Computed values

1. free-standing Hf0.5Zr0.5O2 slab (parent phase: monoclinic P21/c, orientation: (110), cation layers: 8), 5 H2O adsorbed on each side of the slab per 38 Å² cell, alternating Hf and Zr cation planes: r²SCAN+rVV10 (remark: this method missed its lab check) E_surf (mean of both faces, relative to the crystal and free H2O at 0 K) -0.91 J/m2, integral adsorption energy per H2O, starting from the uncovered film (negative for exothermic uptake) -1.293 eV
2. T-phase (P42/nmc) ZrO2 (001) film with 5 layers of metal ions and vacuum on both sides, Miller indices referred to a 3.6 × 3.6 × 5.2 Å cell, clean surface: HSE06 on r²SCAN+rVV10 geometries (remark: not checked against measurements) E_surf (mean of both faces) 1.27 J/m2, ΔE vs. bulk monoclinic (P21/c) 504.2 meV per cation, polymorph energy of the bulk from which the slab was cut, measured from the monoclinic (P21/c) bulk 95.3 meV per cation, vacuum-level difference ΔE_vac between the two sides (absolute value) 0.01 eV
3. free-standing HfO2 slab (parent phase: monoclinic P21/c, orientation: (101), cation layers: 5), clean slab: PBEsol on r²SCAN+rVV10 geometries (remark: not checked against measurements) E_surf (mean of both faces) 1.75 J/m2, ΔE vs. bulk monoclinic (P21/c) 890.0 meV per cation, vacuum-level difference ΔE_vac between the two sides (absolute value) 0.68 eV
4. free-standing α-Al2O3 in the corundum structure (R-3c, (0001) slab, thickness = 8 cation layers), orientation given for a 4.8 × 4.8 × 13.0 Å bulk cell, excess oxygen bound as peroxide, 1 O per 20 Å² cell on each surface: one-shot HSE06 on r²SCAN+rVV10 orbitals and geometries (remark: not checked against measurements) E_surf (mean of both faces, relative to the crystal and free O2 at 0 K) 2.54 J/m2, 0 K formation energy E_f relative to bulk corundum (R-3c) and O2(g) 387.5 meV per cation, chemisorption energy per O from O2 as a peroxo species on the bare film (negative when favoured) 0.973 eV, ionisation potential shift relative to the clean slab (measured from the bulk valence band maximum, averaged over the two faces) 0.82 eV